DFT (r2SCAN) gives γ-Ge3N4 (space group Fd-3m) (remark: doubtful: it includes the strain energy of another functional's geometry) an energy relative to the P63/m structure of 78.01 meV/atom.
DFT (PBE) gives spinel trisilicon tetranitride (remark: doubtful: it includes the strain energy of another functional's geometry) an energy relative to the P63/m structure of 140.6 meV/atom.